Relaxed structures from a DFT study of Li on Zn's site at the S core of the 30° Shockley partial in ZnS (F-43m)

They can include metastable forms and reference structures, such as a clean host or a free molecule. Learned potentials proposed many of the starting structures, and made any amorphous part.

The defect in the dipole's cell (LiS288Zn287, net moment 1 μB), relaxed in r2SCAN:
576
Lattice="20.4859 -18.6917 0.9476 19.2474 18.6917 -1.1336 0 0 15.2456" pbc="T T T"
Zn 12.669 9.672 -0.461
Zn 25.899 9.759 -0.514
S 12.693 12.035 -0.457
S 25.894 12.068 -0.471
S 21.552 5.832 -0.358
Zn 17.094 6.566 -0.363
Zn 23.728 6.635 -0.415
S 17.098 8.914 -0.395
S 23.712 8.954 -0.432
Zn 19.297 9.7 -0.387
S 19.316 12.038 -0.367
Zn 14.913 12.79 -0.383
Zn 21.518 12.838 -0.392
Zn 21.606 3.504 -0.274
S 21.554 15.17 -0.327
Zn 17.184 15.929 -0.293
S 17.479 -0.409 -0.052
S 24.031 -0.402 -0.067
Zn 19.624 0.384 -0.077
Zn 26.155 0.441 -0.096
Li 12.995 0.333 -0.043
S 22.01 -3.502 0.104
Zn 17.563 -2.729 0.115
Zn 24.199 -2.74 0.122
S 15.406 -3.539 0.205
S 28.753 -3.443 0.226
Zn 15.454 -5.842 0.276
Zn 28.738 -5.83 0.312
S 13.281 -6.68 0.404
S 11.081 -9.719 0.49
Zn 11.042 -2.769 0.509
Zn 30.993 -2.782 0.547
Zn 8.854 -5.853 0.575
S 35.446 -3.552 0.634
S 8.834 -3.555 0.657
Zn 4.516 -2.712 0.759
S 31.183 -0.404 0.818
S 37.776 -0.42 0.764
Zn 35.61 0.376 0.812
S 11.009 -0.538 0.885
S 4.585 -0.377 0.865
Zn 8.946 0.345 0.874
Zn 2.421 0.408 0.921
S 35.747 2.704 0.995
Zn 4.823 3.522 1.091
Zn 31.47 3.597 1.124
S 9.272 2.692 1.171
S 31.447 5.889 1.197
Zn 7.115 6.606 1.238
Zn 29.257 0.625 1.325
S 29.255 2.869 1.357
Zn 11.562 3.348 1.386
S 11.544 5.756 1.402
Zn 27.018 6.684 1.366
S 27.01 8.985 1.382
Zn 24.808 12.861 1.445
S 18.234 5.811 1.548
S 24.851 5.855 1.488
Zn 13.753 6.526 1.48
Zn 20.42 6.598 1.544
S 13.772 8.894 1.452
S 20.409 8.931 1.517
Zn 15.979 9.669 1.506
Zn 22.601 9.731 1.479
S 16.008 12.02 1.523
S 22.608 12.056 1.507
Zn 18.217 12.807 1.542
S 16.101 2.684 1.581
S 22.736 2.717 1.641
Zn 18.275 3.469 1.624
Zn 24.883 3.542 1.564
S 18.263 15.148 1.607
Zn 20.475 15.954 1.588
S 20.748 -0.402 1.846
S 27.328 -0.385 1.838
Zn 16.324 0.342 1.838
Zn 22.902 0.395 1.824
S 14.228 -0.484 1.917
S 23.077 -15.948 2.031
S 18.697 -3.513 2.03
S 25.359 -3.486 2.047
Zn 20.872 -2.732 2
Zn 18.708 -15.179 2.068
S 18.763 -12.85 2.142
S 25.37 -12.825 2.115
Zn 20.97 -12.055 2.108
S 20.987 -9.72 2.133
Zn 23.191 -8.943 2.131
S 23.186 -6.6 2.101
Zn 18.747 -5.836 2.112
Zn 25.389 -5.841 2.133
Zn 27.566 -2.753 2.094
Zn 14.31 -2.75 2.136
Zn 14.414 -12.052 2.23
S 27.618 -9.725 2.189
Zn 16.589 -8.947 2.189
S 16.564 -6.632 2.181
S 29.85 -6.608 2.234
S 14.396 -9.748 2.279
Zn 29.837 -8.982 2.279
Zn 12.178 -5.931 2.326
S 12.173 -3.657 2.342
Zn 9.969 -8.947 2.41
Zn 32.077 -5.89 2.392
S 9.955 -6.648 2.463
S 32.115 -3.525 2.455
Zn 34.357 -2.78 2.543
Zn 7.789 -2.707 2.578
S 5.577 -3.512 2.652
S 34.488 -0.43 2.707
Zn 32.358 0.422 2.746
Zn 38.879 0.387 2.681
S 1.317 -0.397 2.82
S 7.783 -0.39 2.751
Zn 5.658 0.42 2.798
Zn 34.699 3.517 2.912
S 32.484 2.73 3.014
S 5.91 2.752 3
Zn 8.18 3.46 3.07
Zn 30.349 6.672 3.118
S 8.209 5.823 3.15
Zn 28.117 3.637 3.275
S 28.141 5.922 3.261
Zn 10.443 6.545 3.286
S 10.451 8.92 3.25
Zn 12.667 9.668 3.349
Zn 25.9 9.76 3.297
S 25.897 12.07 3.338
S 12.75 2.644 3.367
S 14.9 5.788 3.402
Zn 17.097 6.564 3.445
Zn 23.728 6.634 3.396
S 17.096 8.911 3.416
S 23.712 8.954 3.379
Zn 19.295 9.698 3.424
S 12.692 12.031 3.354
S 19.313 12.036 3.444
Zn 14.911 12.788 3.428
Zn 21.515 12.836 3.419
S 19.436 2.711 3.548
S 26.008 2.745 3.475
Zn 14.943 3.432 3.46
Zn 21.604 3.503 3.536
S 21.551 5.831 3.453
S 21.55 15.167 3.485
Zn 17.183 15.928 3.52
S 24.031 -0.402 3.748
Zn 13.099 0.317 3.739
Zn 19.623 0.384 3.738
Zn 26.156 0.441 3.717
S 10.999 -0.58 3.826
S 17.474 -0.41 3.77
Zn 21.992 -15.168 3.94
S 22.011 -3.503 3.918
Zn 17.575 -2.731 3.934
Zn 24.2 -2.74 3.935
S 19.777 -15.971 3.968
S 22.059 -12.831 4.01
Zn 24.275 -12.053 4.02
S 24.301 -9.707 4.039
Zn 19.882 -8.944 4.042
S 19.865 -6.615 4.02
S 26.525 -6.588 4.049
Zn 22.058 -5.839 4.002
S 15.419 -3.551 4.044
S 28.753 -3.443 4.037
S 15.48 -12.857 4.128
Zn 17.684 -12.059 4.056
S 17.685 -9.735 4.092
Zn 26.515 -8.948 4.086
Zn 15.456 -5.857 4.098
Zn 28.737 -5.831 4.122
Zn 13.295 -8.979 4.2
S 13.28 -6.682 4.23
Zn 11.065 -2.821 4.229
S 11.08 -9.721 4.303
Zn 8.857 -5.851 4.381
S 35.445 -3.553 4.446
Zn 30.993 -2.782 4.358
S 8.846 -3.548 4.458
Zn 4.511 -2.715 4.569
S 31.184 -0.404 4.63
S 37.776 -0.421 4.581
Zn 35.609 0.375 4.625
S 4.561 -0.381 4.689
Zn 9.059 0.34 4.656
Zn 2.404 0.411 4.741
S 35.746 2.704 4.808
Zn 4.819 3.525 4.904
Zn 31.471 3.6 4.937
S 9.314 2.678 4.981
S 31.448 5.892 5.01
Zn 7.111 6.606 5.046
Zn 29.259 0.627 5.137
S 29.256 2.871 5.169
Zn 11.58 3.363 5.229
S 11.554 5.753 5.208
Zn 27.019 6.688 5.178
S 27.013 8.99 5.193
S 24.852 5.857 5.299
Zn 13.763 6.532 5.295
S 13.774 8.896 5.263
S 20.411 8.934 5.328
Zn 15.981 9.67 5.318
Zn 22.604 9.733 5.29
S 16.009 12.02 5.335
S 22.613 12.06 5.317
Zn 24.813 12.866 5.254
S 16.11 2.697 5.404
Zn 18.293 3.476 5.44
Zn 24.882 3.543 5.375
S 18.236 5.815 5.36
Zn 20.424 6.601 5.356
Zn 18.218 12.807 5.354
S 18.265 15.148 5.419
Zn 20.478 15.954 5.401
S 22.734 2.718 5.452
S 27.33 -0.384 5.65
Zn 16.322 0.364 5.641
Zn 22.899 0.395 5.638
S 14.172 -0.42 5.721
S 20.743 -0.402 5.661
S 23.074 -15.946 5.843
Zn 20.875 -2.732 5.815
Zn 18.707 -15.18 5.882
S 25.367 -12.823 5.927
Zn 20.97 -12.056 5.921
S 20.987 -9.721 5.945
Zn 23.191 -8.943 5.942
S 23.188 -6.601 5.912
Zn 18.75 -5.837 5.927
Zn 25.389 -5.84 5.944
S 18.698 -3.513 5.85
S 25.361 -3.486 5.858
Zn 27.567 -2.752 5.905
Zn 14.28 -2.734 5.921
S 18.763 -12.851 5.955
Zn 14.413 -12.046 6.047
S 27.617 -9.725 5.999
Zn 16.59 -8.947 6.007
S 16.565 -6.631 6.005
S 29.849 -6.608 6.044
S 14.395 -9.74 6.102
Zn 29.836 -8.982 6.089
Zn 12.169 -5.88 6.129
S 12.136 -3.59 6.134
Zn 9.972 -8.936 6.22
Zn 32.077 -5.891 6.203
S 9.958 -6.634 6.273
S 32.115 -3.525 6.267
Zn 34.357 -2.78 6.355
Zn 7.803 -2.698 6.383
S 5.588 -3.506 6.457
S 7.844 -0.38 6.513
S 34.487 -0.431 6.52
Zn 38.881 0.386 6.498
S 1.319 -0.398 6.644
Zn 5.704 0.413 6.578
Zn 32.358 0.423 6.558
Zn 34.699 3.519 6.725
S 5.925 2.75 6.802
S 32.484 2.732 6.826
Zn 8.191 3.459 6.872
Zn 30.351 6.682 6.93
S 8.213 5.823 6.953
Zn 28.118 3.642 7.086
S 28.144 5.928 7.072
Zn 10.446 6.546 7.094
S 10.452 8.92 7.058
Zn 25.902 9.763 7.109
S 25.898 12.073 7.149
S 12.757 2.674 7.193
S 14.905 5.799 7.217
Zn 23.728 6.636 7.208
S 17.1 8.916 7.228
S 23.714 8.956 7.191
Zn 12.668 9.67 7.161
Zn 19.3 9.702 7.235
S 12.693 12.032 7.165
Zn 14.913 12.789 7.24
Zn 21.522 12.84 7.23
S 26.009 2.748 7.286
Zn 14.954 3.448 7.29
Zn 21.605 3.503 7.349
S 21.551 5.831 7.265
Zn 17.105 6.571 7.26
S 19.319 12.04 7.255
S 21.563 15.172 7.295
Zn 17.184 15.928 7.332
S 19.435 2.71 7.364
Zn 19.603 0.382 7.546
Zn 26.158 0.443 7.527
S 10.959 -0.541 7.627
S 17.44 -0.404 7.575
S 24.034 -0.401 7.557
Zn 13.015 0.351 7.602
S 22.015 -3.504 7.731
Zn 17.561 -2.728 7.744
Zn 24.203 -2.739 7.747
S 19.778 -15.971 7.78
Zn 21.992 -15.169 7.754
S 22.059 -12.832 7.823
Zn 24.274 -12.052 7.832
S 19.869 -6.616 7.832
Zn 22.061 -5.84 7.814
S 15.389 -3.516 7.843
S 28.753 -3.441 7.848
S 15.481 -12.855 7.941
Zn 17.685 -12.06 7.869
S 17.688 -9.737 7.904
S 24.301 -9.707 7.851
Zn 19.885 -8.946 7.854
Zn 26.514 -8.945 7.894
S 26.525 -6.585 7.859
Zn 15.445 -5.831 7.907
Zn 28.737 -5.828 7.932
Zn 13.289 -8.942 8.012
S 13.262 -6.637 8.043
S 11.082 -9.708 8.115
Zn 11.038 -2.743 8.062
Zn 8.857 -5.845 8.193
Zn 30.993 -2.781 8.169
S 35.446 -3.553 8.258
S 8.842 -3.544 8.269
Zn 4.526 -2.71 8.377
S 31.183 -0.402 8.44
S 37.776 -0.421 8.395
Zn 35.61 0.375 8.438
S 4.609 -0.375 8.491
Zn 2.44 0.407 8.55
Zn 9.085 0.375 8.47
S 35.748 2.703 8.619
Zn 4.829 3.521 8.708
Zn 31.471 3.604 8.747
S 9.308 2.709 8.797
S 31.448 5.897 8.82
Zn 7.112 6.612 8.847
Zn 29.259 0.63 8.948
S 29.257 2.874 8.98
S 11.554 5.77 9.019
Zn 27.021 6.693 8.989
S 27.015 8.995 9.005
Zn 11.574 3.384 9.057
S 24.854 5.86 9.11
Zn 13.765 6.539 9.113
S 13.776 8.902 9.075
S 20.414 8.936 9.14
Zn 15.984 9.674 9.131
Zn 22.606 9.736 9.102
S 16.012 12.024 9.146
S 22.617 12.063 9.129
Zn 24.817 12.871 9.067
S 16.11 2.701 9.223
Zn 24.884 3.546 9.186
S 18.238 5.816 9.174
Zn 20.426 6.603 9.169
Zn 18.222 12.809 9.165
S 18.27 15.15 9.23
Zn 20.485 15.956 9.21
S 22.737 2.719 9.264
Zn 18.293 3.477 9.258
Zn 22.9 0.396 9.443
S 14.143 -0.406 9.531
S 20.745 -0.402 9.457
S 27.331 -0.382 9.461
Zn 16.302 0.368 9.471
Zn 20.871 -2.732 9.622
S 23.084 -15.948 9.651
Zn 18.709 -15.181 9.694
S 25.37 -12.826 9.735
Zn 20.972 -12.056 9.734
S 23.19 -6.601 9.725
Zn 18.747 -5.836 9.734
S 18.693 -3.512 9.652
S 25.362 -3.486 9.671
Zn 27.569 -2.751 9.717
S 18.766 -12.852 9.766
S 20.99 -9.722 9.758
S 27.618 -9.72 9.806
Zn 16.589 -8.941 9.813
Zn 23.194 -8.943 9.755
S 16.561 -6.625 9.804
Zn 25.391 -5.84 9.756
Zn 14.266 -2.718 9.751
Zn 14.412 -12.035 9.855
S 14.391 -9.728 9.905
Zn 29.836 -8.976 9.895
S 29.85 -6.604 9.854
Zn 9.973 -8.927 10.034
Zn 32.078 -5.889 10.014
Zn 12.154 -5.833 9.957
S 12.104 -3.534 9.973
S 9.955 -6.624 10.087
S 32.115 -3.523 10.077
Zn 34.357 -2.779 10.166
Zn 7.814 -2.705 10.198
S 5.596 -3.499 10.272
S 7.9 -0.379 10.329
S 34.486 -0.43 10.331
Zn 38.892 0.385 10.306
S 1.334 -0.397 10.447
Zn 5.743 0.413 10.394
Zn 32.357 0.424 10.369
Zn 34.699 3.519 10.533
S 32.484 2.732 10.635
S 5.927 2.752 10.612
Zn 8.18 3.493 10.684
Zn 30.351 6.683 10.741
S 8.209 5.849 10.76
Zn 28.118 3.643 10.898
S 28.144 5.928 10.883
Zn 10.443 6.569 10.903
S 10.452 8.939 10.866
Zn 25.903 9.766 10.921
S 12.738 2.667 10.999
S 14.902 5.796 11.03
Zn 23.731 6.638 11.019
S 17.1 8.916 11.039
S 23.715 8.958 11.002
Zn 12.671 9.676 10.973
Zn 19.299 9.703 11.047
S 12.695 12.038 10.977
S 25.899 12.076 10.964
Zn 21.523 12.841 11.042
S 26.009 2.748 11.097
Zn 14.938 3.438 11.111
S 21.554 5.834 11.076
Zn 17.1 6.569 11.074
S 19.32 12.041 11.067
Zn 14.915 12.792 11.051
S 21.564 15.173 11.107
Zn 17.186 15.929 11.141
S 19.441 2.714 11.176
Zn 21.609 3.506 11.161
Zn 19.621 0.386 11.347
Zn 26.156 0.443 11.337
S 17.471 -0.406 11.363
S 24.031 -0.4 11.366
S 22.012 -3.502 11.538
Zn 17.554 -2.728 11.549
Zn 13.019 0.338 11.451
S 19.784 -15.971 11.591
Zn 21.999 -15.171 11.562
S 22.063 -12.834 11.634
Zn 24.279 -12.055 11.643
S 19.868 -6.615 11.64
Zn 22.06 -5.839 11.624
S 15.39 -3.528 11.644
Zn 24.2 -2.739 11.557
S 15.481 -12.855 11.745
Zn 17.685 -12.058 11.678
S 17.688 -9.735 11.71
S 24.304 -9.708 11.663
Zn 19.885 -8.944 11.664
Zn 26.517 -8.947 11.707
S 26.526 -6.587 11.672
Zn 15.445 -5.834 11.712
Zn 28.739 -5.83 11.745
S 28.754 -3.442 11.66
Zn 13.287 -8.936 11.819
S 13.258 -6.632 11.848
S 11.081 -9.708 11.925
Zn 11.037 -2.734 11.927
Zn 8.859 -5.843 12.011
Zn 30.993 -2.781 11.981
S 35.447 -3.55 12.069
S 8.844 -3.542 12.088
Zn 4.527 -2.708 12.191
S 11.063 -0.51 12.195
S 37.778 -0.42 12.201
Zn 35.611 0.376 12.246
S 4.62 -0.373 12.296
S 31.182 -0.403 12.251
Zn 9.033 0.413 12.266
Zn 2.447 0.406 12.356
S 35.748 2.704 12.428
Zn 4.83 3.519 12.521
S 9.284 2.739 12.596
Zn 31.471 3.6 12.558
S 31.448 5.893 12.629
Zn 7.115 6.613 12.668
Zn 29.257 0.627 12.758
S 29.256 2.871 12.79
S 11.544 5.794 12.818
Zn 27.021 6.69 12.801
S 27.014 8.992 12.816
Zn 11.567 3.404 12.871
S 24.854 5.859 12.922
Zn 13.76 6.539 12.926
S 13.776 8.905 12.885
Zn 15.984 9.674 12.942
Zn 22.605 9.736 12.913
S 22.614 12.063 12.941
Zn 24.814 12.87 12.881
S 16.116 2.7 13.031
Zn 24.884 3.545 12.998
S 18.239 5.82 12.985
Zn 20.426 6.604 12.979
S 20.413 8.937 12.952
S 16.011 12.024 12.957
Zn 18.221 12.809 12.976
S 18.268 15.15 13.04
Zn 20.481 15.956 13.02
S 22.738 2.719 13.075
Zn 18.288 3.48 13.068
S 14.234 -0.414 13.322
S 20.745 -0.4 13.271
S 27.328 -0.384 13.272
Zn 16.338 0.353 13.265
Zn 22.9 0.396 13.255
Zn 20.869 -2.73 13.431
S 23.085 -15.949 13.463
Zn 18.711 -15.18 13.503
S 25.373 -12.827 13.548
Zn 20.972 -12.056 13.543
S 23.188 -6.6 13.535
Zn 18.746 -5.834 13.543
S 18.693 -3.511 13.458
S 25.36 -3.486 13.481
Zn 27.567 -2.753 13.529
S 18.765 -12.851 13.576
S 20.989 -9.721 13.568
S 27.619 -9.72 13.621
Zn 16.59 -8.944 13.621
Zn 23.193 -8.943 13.565
S 16.563 -6.63 13.609
Zn 25.39 -5.841 13.567
Zn 14.277 -2.682 13.558
Zn 14.413 -12.045 13.66
S 14.395 -9.739 13.704
Zn 29.838 -8.978 13.714
S 29.851 -6.605 13.668
Zn 9.973 -8.932 13.846
Zn 12.166 -5.852 13.783
Zn 32.078 -5.888 13.826
S 12.13 -3.567 13.821
S 9.959 -6.631 13.901
S 32.116 -3.523 13.889
Zn 34.358 -2.779 13.977
Zn 7.809 -2.702 14.015
S 5.59 -3.501 14.087
S 34.487 -0.43 14.14
Zn 38.888 0.387 14.113
S 1.328 -0.396 14.249
S 7.868 -0.377 14.152
Zn 5.717 0.414 14.225
Zn 32.358 0.423 14.179
Zn 34.699 3.517 14.344
S 32.484 2.731 14.446
S 5.917 2.751 14.43
Zn 8.177 3.479 14.505
S 8.21 5.839 14.581
Zn 30.349 6.673 14.551
Zn 28.118 3.638 14.709
S 28.142 5.923 14.695
Zn 10.449 6.55 14.724
S 10.453 8.926 14.684
S 12.702 2.689 14.768
S 14.901 5.791 14.837
S 26.008 2.745 14.909
Zn 14.885 3.418 14.893
S 19.44 2.712 14.986
S 19.781 -15.97 15.402
Zn 21.997 -15.17 15.372
S 22.062 -12.833 15.444
Zn 22.058 -5.838 15.434
Zn 17.684 -12.059 15.489
Zn 24.278 -12.055 15.453
S 17.686 -9.736 15.522
S 24.302 -9.708 15.474
Zn 19.883 -8.944 15.474
Zn 26.517 -8.948 15.521
S 19.865 -6.614 15.451
S 26.525 -6.587 15.484
S 15.48 -12.857 15.556
Zn 13.295 -8.976 15.625
